Ca16TiGe15O48(101) (space group P-1, No. 2)
functional: r2SCAN meta-GGA
E_surf: 1.36 J/m^2